Compound & System & Functional & Remark & Isotropic ¹³⁷Ba hyperfine coupling a [MHz] & Anisotropic ¹³⁷Ba hyperfine parameter b (A∥ = a + 2b) [MHz] \\
\hline
monoclinic HfO$_{2}$ & Zr$_{\mathrm{Hf}}$-Ba$_{\mathrm{Hf}}$ associate, charge -1, spin 1/2, about C1 symmetry, nucleus: Ba with 8 O at 2.38 to 3.28 Å, part of the defect, 4.43 Å from the atom with the most spin & DFT-HSE06 & this charge is never the stable one; the isotropic part lacks core polarization & 88.4 & 28.4 \\